First-principles data

* CoPd (space group R$\bar{3}$m, rhombohedral), (11$\bar{2}$0) face, 9.2 Å thick: DFT (PBEsol) DOS near E$_{F}$ (about ±0.2 eV) 1.267 states/eV per atom, maximum local spin moment 2.060 μB